Computed values

According to r²SCAN, interstitial Ag at the full screw dislocation core in cubic Si (silicon) [Fd-3m, No. 227] (Burgers vector 1/2⟨110⟩, line along ⟨110⟩, core structure: glide set, reconstructed with a double period, one defect per 15.4 Å of line) has a distance from Ag to its nearest atom (at the core, charge +1) of 2.49 Å, a Löwdin charge of Ag (at the core, charge +1) of 0.72 e, a distance of its best site from the core's centre (charge +1) of 0.8 Å and an excess Voronoi volume of its best site in the clean core (charge +1) of 4.7 %.

According to r²SCAN, interstitial Ag in amorphous Si4O5N2 (charge state q = +1, lowest-energy site per supercell, averaged over supercells) (remark: this method missed its lab check; a learned potential made the glass) has a distance from Ag to its nearest atom of 2.25 Å.